## B2 NbRu
rev-vdW-DF2 results
remark: doubtful: the cell is unstable against strain in DFT
C11: 138.2 GPa
C12: 298.7 GPa
C44: 72.29 GPa